Simulation summary

HSE06 hybrid DFT predicts that neutral V$_{\mathrm{Ba}}$ in BaCaZn$_{2}$Sn$_{2}$ [P$\bar{3}$m1] (24-atom cell, chemical potentials of the pure elements) (remark: doubtful: it includes the strain energy of another functional's geometry) has a formation energy E$_{f}$ of 3.45 eV.